DFT results

Cu3Al (Pmmn, #59), Na at the Al position (NaAl), dopant: Na, 25% | r2SCAN | electronic density of states near the Fermi level (within about 0.4 eV) 0.287 states/eV per atom
K2MnH6 (Fm-3m, #225) | PBEsol | length of lattice vector a 8.071 Å | ρ 1.758 g/cm3 | mean NN distance 1.917 Å | average distance d_avg from K to the 12 nearest atoms 2.878 Å
Pd5Pt7Al4 (Amm2) | TM | ΔH_f -0.7 eV per atom
Cd4Hg3Te7 (C2), Al substituting for Cd (site 3 of 4), 1 in 8 | HSE06 | calculated widest DOS gap near the Fermi level E_F 0.490 eV | calculated gap between the highest occupied and lowest unoccupied levels 0.000 eV
V4N3 (I4/mmm) | vdW-DF3-opt1 (remark: doubtful: it includes the strain energy of another functional's geometry) | ΔH_f -1.2 eV per atom
CrMn2Co (P4/mmm, #123) | MACE-MPA-0 (machine-learned potential) | ΔH_f 0.0 eV per atom
InSn5O3F3Br3 (P1), middle pair | PBEsol | length of lattice vector a 7.988 Å | b-axis lattice constant 9.087 Å | c 8.884 Å | shortest In···In pair distance d_min 4.102 Å
TaSe2, Nb at the Ta position (NbTa) in a sheet, site fraction 1/12 | r2SCAN (remark: doubtful: a reported test of magnetic order or of stability may not show what is said of it) | energy of substitution -0.4 eV
1T-NbS2 | LDA | electronic density of states near the Fermi level (within about 0.4 eV) 0.533 states/eV per atom
Y2Pt3ZnGa4 (C222, #21), Cu at the Pt position (CuPt) (4-fold site), site fraction 1/9 | r2SCAN+rVV10 | energy of substitution 1.4 eV
TaW3SSe7 (Pm, #6), neutral Se-site vacancy (VSe) (site 2 of 7), supercell size: 24 atoms, reference: pure elements | r2SCAN (remark: doubtful: it includes the strain energy of another functional's geometry) | defect formation energy 2.9 eV
EuHg3 (P6_3/mmc, #194) | PBEsol (remark: not the ground state) | ΔH_f -0.5 eV per atom
ordered Ti2Sn0.5Si0.5N (P-6m2, #187), O at the N position (ON), site fraction 1/8 | r2SCAN | electronic density of states near the Fermi level (within about 0.4 eV) 0.566 states/eV per atom
BaAg6P2 (P4/mmm), La substituting for Ba, 1 in 4 | r2SCAN | length of lattice vector a 4.280 Å | c 9.507 Å | avg. dopant–NN distance (16 neighbors) 3.339 Å | relative change in volume per atom -4.437 %
(110) MgCN2 surface (I-42d, #122), film thickness 9.5 Å | MS1 (remark: doubtful: the cells may differ in a second way, such as a distortion that only some of them made, so their differences needn't come from the stated change) | calculated E_g (direct) 4.424 eV
(010) ordered AlAs0.6Sb0.4 surface (Cm, #8), film thickness 8.3 Å | PBEsol+D3 | CBM depth below vacuum 4.2 eV
Pt4NiCu11 (Fmmm, #69), Au at the Cu position (AuCu) (site 5 of 5), site fraction 1/22 | r2SCAN+SOC (remark: doubtful: it includes the strain energy of another functional's geometry) | energy of substitution 0.3 eV
La2Pt3PdSn2 (P3m1, #156), neutral Pd-site vacancy (VPd), calculated in a cell of 32 atoms | rSCAN | electronic density of states near the Fermi level (within about 0.4 eV) 0.584 states/eV per atom
Pd5NiGeSi2 (Amm2), (010) surface, 22.5 Å film | r2SCAN+rVV10 | vacuum work function 4.7 eV
(10-10) Sc3As2S surface (P-3m1, #164), film thickness 13.1 Å | HSE06 | vacuum work function 3.9 eV
(110) ordered Hf0.8Zr0.2Co surface (P4/mmm, #123), film thickness 6.6 Å | HSE06 (remark: doubtful) | electronic density of states near the Fermi level (within about 0.2 eV) 0.513 states/eV per atom
ordered In0.125Ga0.375Al0.5As (Pm, #6), neutral antisite As on the Ga sublattice (AsGa) (site 2 of 3), calculated in a cell of 32 atoms | r2SCAN+SOC | calculated gap between the highest occupied and lowest unoccupied levels 0.000 eV
(11-20) PtAu3 surface (R-3m, #166), film thickness 4.3 Å | PBEsol | surface energy σ 1.6 J/m^2
(010) AgBi2O3F surface (P2_1/m, #11), film thickness 8.9 Å | HSE06 | ionization energy 5.8 eV